At the DFT-PBEsol level, the AlCo2(11-20) surface in P-3m1 (slab thickness = 5.9 Å) shows a theoretical band gap of 0.00 eV.
At the PBE0@PBE level, Rb2CO3 (dirubidium carbonate) in P63/mcm shows a theoretical band gap of 6.46 eV.